crystal & system & theory & remark & XPS chemical shift of Al 2p3/2 from the substrate component [eV] & initial-state part of BE(Al 2p3/2) − BE(substrate Al 2p3/2) [eV] & relaxation contribution to the Al 2p3/2 chemical shift with respect to the substrate peak [eV] \\
\hline
bare amorphous Al$_2$O$_3$ substrate & surface Al atom (bonded to 5 O; 2.4 Å below the adsorbate-free surface's top heavy atom) beside reacted AlMe3 (split into C2H6Al (on Al and O) and CH3 (on Al)), at a coverage of 0.90/nm² & r2SCAN ΔSCF on r2SCAN+rVV10 geometries & its lab check passed, but had no case like this; one small patch, and a learned potential made the glass; other products may be lower & 0.00 & -0.11 & 0.11 \\